We ran r2SCAN meta-GGA on a vanadium-on-Ga substitution in ZnInGaO$_{4}$ (indium gallium zinc oxide) [R3m] and found that its no. of unpaired electrons for defect charge +2 is 0.0, its no. of unpaired electrons for defect charge +1 is 1, its no. of unpaired electrons for defect charge 0 is 2, its m$_{loc}$(V), q = +1, PAW-sphere projection is 0.97 μB and its m$_{loc}$(V), q = 0, PAW-sphere projection is 1.81 μB.